Mg6Ga2N in Fm-3m
functional: DFT-PBEsol
intrinsic resistivity at 300 K: 16.4 μΩ cm

HfNbAg in P4/nmm
functional: DFT-PBEsol
E_form: -0.10 eV per atom

SrAl2TeSe3 in Aem2
functional: DFT-PBEsol
orientationally averaged effective hole mass (harmonic average): 0.657 m0
G_Hill: 18.67 GPa
Young's modulus (Voigt–Reuss–Hill average): 46.77 GPa
maximum zone-centre vibrational frequency of the computational cell: 417.6 cm-1
formation energy referenced to the P4/nbm phases of SrAl2Te4 and SrAl2Se4: 15.25 meV atom⁻¹
ν_H: 0.252

Co3N in P6322, -0.75% biaxial strain in the (11-20) plane
functional: PBEsol+DMFT
largest screened d-shell local moment in the paramagnetic phase: 0.501 μB
maximum short-time (τ = 0) d-shell moment: 1.549 μB
mass enhancement m*/m: 2.019